r²SCAN + Boltzmann transport with a constant relaxation time gives epsilon-InNi (#191) (geometry optimized at the r²SCAN level) (remark: this method missed its lab check on Hall coefficients for a constant mean free path; so anisotropic that a polycrystal's value can lie far from the mean) a weak-field ordinary Hall coefficient at 295 K with the magnetic field along the a axis of 1.92 ×10⁻¹⁰ m³/C, an ordinary Hall resistivity per unit field ρ_H/B at 295 K for weak B along c (negative for electron-like conduction) of -5.89 ×10⁻¹⁰ m³/C and an orientation-averaged normal Hall coefficient at 295 K (low field, negative for n-type conduction) of -0.685 ×10⁻¹⁰ m³/C.
LAK + Boltzmann transport with a constant mean free path gives GeNi₂P (#57) (r2SCAN-relaxed structure, c < b < a) (remark: the same calculation in r2SCAN missed its lab check) a weak-field ordinary Hall coefficient at 295 K with the magnetic field along the a axis of 1.35 ×10⁻¹⁰ m³/C, an ordinary Hall effect (OHE) coefficient in a weak b-axis magnetic field at 295 K (negative for electrons) of 0.611 ×10⁻¹⁰ m³/C, an ordinary Hall resistivity per unit field ρ_H/B at 295 K for weak B along c (negative for electron-like conduction) of -1.65 ×10⁻¹⁰ m³/C and an orientation-averaged normal Hall coefficient at 295 K (low field, negative for n-type conduction) of 0.102 ×10⁻¹⁰ m³/C.
HSE06 + Boltzmann transport with a constant mean free path predicts that BaSn₃ (#194) (geometry optimized at the r²SCAN level) (remark: the same calculation in r2SCAN missed its lab check; so anisotropic that a polycrystal's value can lie far from the mean) has a weak-field ordinary Hall coefficient at 295 K with the magnetic field along the a axis of -2.08 ×10⁻¹⁰ m³/C, an ordinary Hall resistivity per unit field ρ_H/B at 295 K for weak B along c (negative for electron-like conduction) of -11.4 ×10⁻¹⁰ m³/C and an orientation-averaged normal Hall coefficient at 295 K (low field, negative for n-type conduction) of -5.17 ×10⁻¹⁰ m³/C.
PBEsol + Boltzmann transport with a constant relaxation time predicts that Ni₉Ti₂Zr (#166) (geometry optimized at the r²SCAN level) (remark: the same calculation in r2SCAN missed its lab check on Hall coefficients for a constant mean free path; the mean Hall coefficient's sign depends on the scattering that is assumed; so anisotropic that a polycrystal's value can lie far from the mean) has a weak-field ordinary Hall coefficient at 295 K with the magnetic field along the a axis of -0.141 ×10⁻¹⁰ m³/C, an ordinary Hall resistivity per unit field ρ_H/B at 295 K for weak B along c (negative for electron-like conduction) of 45.9 ×10⁻¹⁰ m³/C and an orientation-averaged normal Hall coefficient at 295 K (low field, negative for n-type conduction) of 15.2 ×10⁻¹⁰ m³/C.
PBEsol + Boltzmann transport with a constant mean free path predicts that PRuTi (#189) (geometry optimized at the r²SCAN level) (remark: the same calculation in r2SCAN missed its lab check; a component's sign depends on the scattering that is assumed; so anisotropic that a polycrystal's value can lie far from the mean) has a weak-field ordinary Hall coefficient at 295 K with the magnetic field along the a axis of 0.220 ×10⁻¹⁰ m³/C, an ordinary Hall resistivity per unit field ρ_H/B at 295 K for weak B along c (negative for electron-like conduction) of 13.0 ×10⁻¹⁰ m³/C and an orientation-averaged normal Hall coefficient at 295 K (low field, negative for n-type conduction) of 4.49 ×10⁻¹⁰ m³/C.
HSE06 + Boltzmann transport with a constant relaxation time predicts that SrNi2P2 (I4/mmm) (r2SCAN structure) (remark: the same calculation in r2SCAN missed its lab check on Hall coefficients for a constant mean free path; a component's sign depends on the scattering that is assumed; so anisotropic that a polycrystal's value can lie far from the mean) has a weak-field ordinary Hall coefficient at 295 K with the magnetic field along the a axis of 0.761 ×10⁻¹⁰ m³/C, an ordinary Hall resistivity per unit field ρ_H/B at 295 K for weak B along c (negative for electron-like conduction) of -0.473 ×10⁻¹⁰ m³/C and an orientation-averaged normal Hall coefficient at 295 K (low field, negative for n-type conduction) of 0.350 ×10⁻¹⁰ m³/C.
r²SCAN with spin–orbit coupling + Boltzmann transport with a constant relaxation time predicts that anti-Th3P4-type La₄Sb₃ (geometry optimized at the r²SCAN level) (remark: the same calculation in r2SCAN missed its lab check on Hall coefficients for a constant mean free path; without dispersion, so weakly bound layers or chains may lie too far apart; the mean Hall coefficient's sign depends on the scattering that is assumed) has an ordinary low-field Hall coefficient R_H at 295 K (negative for electrons) of 0.701 ×10⁻¹⁰ m³/C.
LAK + Boltzmann transport with a constant relaxation time gives GePdSc (#189) (geometry optimized at the r²SCAN level) (remark: the same calculation in r2SCAN missed its lab check on Hall coefficients for a constant mean free path) a weak-field ordinary Hall coefficient at 295 K with the magnetic field along the a axis of 1.42 ×10⁻¹⁰ m³/C, an ordinary Hall resistivity per unit field ρ_H/B at 295 K for weak B along c (negative for electron-like conduction) of 0.635 ×10⁻¹⁰ m³/C and an orientation-averaged normal Hall coefficient at 295 K (low field, negative for n-type conduction) of 1.16 ×10⁻¹⁰ m³/C.
r²SCAN + Boltzmann transport with a constant relaxation time gives LuSn₂ (#63) (after r2SCAN structural relaxation, unit cell with c < a < b) (remark: this method missed its lab check on Hall coefficients for a constant mean free path; the mean Hall coefficient's sign depends on the scattering that is assumed) a weak-field ordinary Hall coefficient at 295 K with the magnetic field along the a axis of -0.919 ×10⁻¹⁰ m³/C, an ordinary Hall effect (OHE) coefficient in a weak b-axis magnetic field at 295 K (negative for electrons) of -1.12 ×10⁻¹⁰ m³/C, an ordinary Hall resistivity per unit field ρ_H/B at 295 K for weak B along c (negative for electron-like conduction) of -1.62 ×10⁻¹⁰ m³/C and an orientation-averaged normal Hall coefficient at 295 K (low field, negative for n-type conduction) of -1.22 ×10⁻¹⁰ m³/C.
r²SCAN with spin–orbit coupling + Boltzmann transport with a constant mean free path predicts that LuNi2Si2 (I4/mmm) (r2SCAN structure) (remark: the same calculation in r2SCAN missed its lab check) has a weak-field ordinary Hall coefficient at 295 K with the magnetic field along the a axis of 0.556 ×10⁻¹⁰ m³/C, an ordinary Hall resistivity per unit field ρ_H/B at 295 K for weak B along c (negative for electron-like conduction) of -0.669 ×10⁻¹⁰ m³/C and an orientation-averaged normal Hall coefficient at 295 K (low field, negative for n-type conduction) of 0.147 ×10⁻¹⁰ m³/C.
HSE06 + Boltzmann transport with a constant relaxation time gives Sc5Sn3 (P63/mcm) (r2SCAN structure) (remark: the same calculation in r2SCAN missed its lab check on Hall coefficients for a constant mean free path; a component's sign depends on the scattering that is assumed) a weak-field ordinary Hall coefficient at 295 K with the magnetic field along the a axis of -3.34 ×10⁻¹⁰ m³/C, an ordinary Hall resistivity per unit field ρ_H/B at 295 K for weak B along c (negative for electron-like conduction) of 6.00 ×10⁻¹⁰ m³/C and an orientation-averaged normal Hall coefficient at 295 K (low field, negative for n-type conduction) of -0.226 ×10⁻¹⁰ m³/C.
HSE06 + Boltzmann transport with a constant relaxation time gives TiP-type AsHf (#194) (geometry optimized at the r²SCAN level) (remark: the same calculation in r2SCAN missed its lab check on Hall coefficients for a constant mean free path) a weak-field ordinary Hall coefficient at 295 K with the magnetic field along the a axis of -21.8 ×10⁻¹⁰ m³/C, an ordinary Hall resistivity per unit field ρ_H/B at 295 K for weak B along c (negative for electron-like conduction) of -9.61 ×10⁻¹⁰ m³/C and an orientation-averaged normal Hall coefficient at 295 K (low field, negative for n-type conduction) of -17.8 ×10⁻¹⁰ m³/C.
r²SCAN + Boltzmann transport with a constant relaxation time predicts that AgLi₂Sn (#225) (geometry optimized at the r²SCAN level) (remark: this method missed its lab check on Hall coefficients for a constant mean free path; the lattice has imaginary phonons at 295 K in one or more functionals) has an ordinary low-field Hall coefficient R_H at 295 K (negative for electrons) of 0.401 ×10⁻¹⁰ m³/C.
r²SCAN + Boltzmann transport with a constant mean free path predicts that NaTl-type LiZn (#227) (geometry optimized at the r²SCAN level) (remark: this method missed its lab check) has an ordinary low-field Hall coefficient R_H at 295 K (negative for electrons) of 0.508 ×10⁻¹⁰ m³/C.
HSE06 + Boltzmann transport with a constant mean free path predicts that ScRu6P4 (P-6m2) (r2SCAN structure) (remark: the same calculation in r2SCAN missed its lab check; a component's sign depends on the scattering that is assumed; so anisotropic that a polycrystal's value can lie far from the mean) has a weak-field ordinary Hall coefficient at 295 K with the magnetic field along the a axis of -1.22 ×10⁻¹⁰ m³/C, an ordinary Hall resistivity per unit field ρ_H/B at 295 K for weak B along c (negative for electron-like conduction) of 3.98 ×10⁻¹⁰ m³/C and an orientation-averaged normal Hall coefficient at 295 K (low field, negative for n-type conduction) of 0.516 ×10⁻¹⁰ m³/C.
LAK + Boltzmann transport with a constant mean free path gives B20 GeRh (#198) (geometry optimized at the r²SCAN level) (remark: the same calculation in r2SCAN missed its lab check; the mean Hall coefficient's sign depends on the scattering that is assumed) an ordinary low-field Hall coefficient R_H at 295 K (negative for electrons) of 24.2 ×10⁻¹⁰ m³/C.
r²SCAN with spin–orbit coupling + Boltzmann transport with a constant relaxation time predicts that LaRhAs (I41md) (r2SCAN structure) (remark: the same calculation in r2SCAN missed its lab check on Hall coefficients for a constant mean free path; a component's sign depends on the scattering that is assumed) has a weak-field ordinary Hall coefficient at 295 K with the magnetic field along the a axis of 3.62 ×10⁻¹⁰ m³/C, an ordinary Hall resistivity per unit field ρ_H/B at 295 K for weak B along c (negative for electron-like conduction) of -0.812 ×10⁻¹⁰ m³/C and an orientation-averaged normal Hall coefficient at 295 K (low field, negative for n-type conduction) of 2.14 ×10⁻¹⁰ m³/C.
RPBE + Boltzmann transport with electron-phonon scattering predicts that L12 NaPb₃ (remark: the same calculation in r2SCAN missed its lab check on Hall coefficients for a constant mean free path) has an ordinary low-field Hall coefficient R_H at 295 K (negative for electrons) of -0.803 ×10⁻¹⁰ m³/C and a 295 K carrier Hall mobility (phonon scattering only) of 2.3 cm²/Vs.
PBEsol + Boltzmann transport with a constant relaxation time predicts that Ta3Sn (Pm-3n) (r2SCAN structure) (remark: the same calculation in r2SCAN missed its lab check on Hall coefficients for a constant mean free path) has an ordinary low-field Hall coefficient R_H at 295 K (negative for electrons) of 4.27 ×10⁻¹⁰ m³/C.
r²SCAN + Boltzmann transport with a constant mean free path predicts that Ge₅La₂Ru₃ (#72) (after r2SCAN structural relaxation, unit cell with c < a < b) (remark: this method missed its lab check; the bands' parts of the mean Hall coefficient nearly cancel, so unequal scattering could change even its sign; so anisotropic that a polycrystal's value can lie far from the mean) has a weak-field ordinary Hall coefficient at 295 K with the magnetic field along the a axis of 5.47 ×10⁻¹⁰ m³/C, an ordinary Hall effect (OHE) coefficient in a weak b-axis magnetic field at 295 K (negative for electrons) of 58.8 ×10⁻¹⁰ m³/C, an ordinary Hall resistivity per unit field ρ_H/B at 295 K for weak B along c (negative for electron-like conduction) of -4.42 ×10⁻¹⁰ m³/C and an orientation-averaged normal Hall coefficient at 295 K (low field, negative for n-type conduction) of 20.0 ×10⁻¹⁰ m³/C.
HSE06 + Boltzmann transport with a constant mean free path gives Ba₃Pb₅ (#63) (r2SCAN-optimized geometry with lattice parameters b < a < c) (remark: the same calculation in r2SCAN missed its lab check) a weak-field ordinary Hall coefficient at 295 K with the magnetic field along the a axis of 1.10 ×10⁻¹⁰ m³/C, an ordinary Hall effect (OHE) coefficient in a weak b-axis magnetic field at 295 K (negative for electrons) of 7.72 ×10⁻¹⁰ m³/C, an ordinary Hall resistivity per unit field ρ_H/B at 295 K for weak B along c (negative for electron-like conduction) of -3.96 ×10⁻¹⁰ m³/C and an orientation-averaged normal Hall coefficient at 295 K (low field, negative for n-type conduction) of 1.62 ×10⁻¹⁰ m³/C.
HSE06 + Boltzmann transport with a constant relaxation time gives Al₃B₂Ru₄ (#123) (geometry optimized at the r²SCAN level) (remark: the same calculation in r2SCAN missed its lab check on Hall coefficients for a constant mean free path; the mean Hall coefficient's sign depends on the scattering that is assumed; so anisotropic that a polycrystal's value can lie far from the mean) a weak-field ordinary Hall coefficient at 295 K with the magnetic field along the a axis of 3.09 ×10⁻¹⁰ m³/C, an ordinary Hall resistivity per unit field ρ_H/B at 295 K for weak B along c (negative for electron-like conduction) of 5.25 ×10⁻¹⁰ m³/C and an orientation-averaged normal Hall coefficient at 295 K (low field, negative for n-type conduction) of 3.81 ×10⁻¹⁰ m³/C.
LAK + Boltzmann transport with a constant mean free path gives AlGe₃Y₂ (#62) (r2SCAN-optimized geometry with lattice parameters b < a < c) (remark: the same calculation in r2SCAN missed its lab check; a component's sign depends on the scattering that is assumed; so anisotropic that a polycrystal's value can lie far from the mean) a weak-field ordinary Hall coefficient at 295 K with the magnetic field along the a axis of -7.15 ×10⁻¹⁰ m³/C, an ordinary Hall effect (OHE) coefficient in a weak b-axis magnetic field at 295 K (negative for electrons) of -0.481 ×10⁻¹⁰ m³/C, an ordinary Hall resistivity per unit field ρ_H/B at 295 K for weak B along c (negative for electron-like conduction) of 6.27 ×10⁻¹⁰ m³/C and an orientation-averaged normal Hall coefficient at 295 K (low field, negative for n-type conduction) of -0.452 ×10⁻¹⁰ m³/C.
LAK + Boltzmann transport with a constant mean free path predicts that B2 ReTi (geometry optimized at the r²SCAN level) (remark: the same calculation in r2SCAN missed its lab check) has an ordinary low-field Hall coefficient R_H at 295 K (negative for electrons) of 1.75 ×10⁻¹⁰ m³/C.
PBEsol + Boltzmann transport with electron-phonon scattering predicts that 1T-HfTe₂ (remark: the same calculation in r2SCAN missed its lab check on Hall coefficients for a constant mean free path; without dispersion, so weakly bound layers or chains may lie too far apart; it has a gap, or nearly one, in some functional, so may be no metal; the lattice has imaginary phonons at 295 K in one or more functionals; so anisotropic that a polycrystal's value can lie far from the mean; the phonons aren't converged) has a weak-field ordinary Hall coefficient at 295 K with the magnetic field along the a axis of 11.5 ×10⁻¹⁰ m³/C, an ordinary Hall resistivity per unit field ρ_H/B at 295 K for weak B along c (negative for electron-like conduction) of 5.32 ×10⁻¹⁰ m³/C, an orientation-averaged normal Hall coefficient at 295 K (low field, negative for n-type conduction) of 9.42 ×10⁻¹⁰ m³/C and a 295 K Hall mobility calculated from directional means (phonon scattering only) of 15 cm²/Vs.
LAK + Boltzmann transport with a constant mean free path gives HfPtSi (Pnma) (r2SCAN structure, axes b < a < c) (remark: the same calculation in r2SCAN missed its lab check; its Fermi surface is small, so slight doping could change this greatly; the mean Hall coefficient's sign depends on the scattering that is assumed) a weak-field ordinary Hall coefficient at 295 K with the magnetic field along the a axis of -77.7 ×10⁻¹⁰ m³/C, an ordinary Hall effect (OHE) coefficient in a weak b-axis magnetic field at 295 K (negative for electrons) of 88.1 ×10⁻¹⁰ m³/C, an ordinary Hall resistivity per unit field ρ_H/B at 295 K for weak B along c (negative for electron-like conduction) of 86.0 ×10⁻¹⁰ m³/C and an orientation-averaged normal Hall coefficient at 295 K (low field, negative for n-type conduction) of 32.1 ×10⁻¹⁰ m³/C.
r²SCAN + Boltzmann transport with electron-phonon scattering gives AlLi₂Pd (#216) (remark: this method missed its lab check on Hall coefficients for a constant mean free path) an ordinary low-field Hall coefficient R_H at 295 K (negative for electrons) of 0.648 ×10⁻¹⁰ m³/C and a 295 K carrier Hall mobility (phonon scattering only) of 8.7 cm²/Vs.
PBEsol + Boltzmann transport with a constant mean free path gives CuLi₂Sn (#216) (geometry optimized at the r²SCAN level) (remark: the same calculation in r2SCAN missed its lab check) an ordinary low-field Hall coefficient R_H at 295 K (negative for electrons) of 2.11 ×10⁻¹⁰ m³/C.
r²SCAN + Boltzmann transport with a constant relaxation time gives TaNi2Te3 (P21/m) (r2SCAN structure, axes b < a < c) (remark: this method missed its lab check on Hall coefficients for a constant mean free path; without dispersion, so weakly bound layers or chains may lie too far apart; the mean Hall coefficient's sign depends on the scattering that is assumed; so anisotropic that a polycrystal's value can lie far from the mean; numerically unsure, as it hardly conducts in one direction) an orientation-averaged normal Hall coefficient at 295 K (low field, negative for n-type conduction) of -4.07 ×10⁻¹⁰ m³/C.
PBEsol + Boltzmann transport with a constant mean free path gives YMgPd (P-62m) (r2SCAN structure) (remark: the same calculation in r2SCAN missed its lab check; the mean Hall coefficient's sign depends on the scattering that is assumed; so anisotropic that a polycrystal's value can lie far from the mean) a weak-field ordinary Hall coefficient at 295 K with the magnetic field along the a axis of -1.85 ×10⁻¹⁰ m³/C, an ordinary Hall resistivity per unit field ρ_H/B at 295 K for weak B along c (negative for electron-like conduction) of 4.60 ×10⁻¹⁰ m³/C and an orientation-averaged normal Hall coefficient at 295 K (low field, negative for n-type conduction) of 0.302 ×10⁻¹⁰ m³/C.
r²SCAN + Boltzmann transport with a constant relaxation time gives Al₂CoY (#63) (r²SCAN meta-GGA geometry, axes labelled b, c, a from longest to shortest) (remark: this method missed its lab check on Hall coefficients for a constant mean free path) a weak-field ordinary Hall coefficient at 295 K with the magnetic field along the a axis of -1.78 ×10⁻¹⁰ m³/C, an ordinary Hall effect (OHE) coefficient in a weak b-axis magnetic field at 295 K (negative for electrons) of 2.38 ×10⁻¹⁰ m³/C, an ordinary Hall resistivity per unit field ρ_H/B at 295 K for weak B along c (negative for electron-like conduction) of -1.35 ×10⁻¹⁰ m³/C and an orientation-averaged normal Hall coefficient at 295 K (low field, negative for n-type conduction) of -0.250 ×10⁻¹⁰ m³/C.
r²SCAN + Boltzmann transport with a constant mean free path predicts that CuLi₂Sn₂ (#141) (geometry optimized at the r²SCAN level) (remark: this method missed its lab check) has a weak-field ordinary Hall coefficient at 295 K with the magnetic field along the a axis of 6.40 ×10⁻¹⁰ m³/C, an ordinary Hall resistivity per unit field ρ_H/B at 295 K for weak B along c (negative for electron-like conduction) of 2.27 ×10⁻¹⁰ m³/C and an orientation-averaged normal Hall coefficient at 295 K (low field, negative for n-type conduction) of 5.02 ×10⁻¹⁰ m³/C.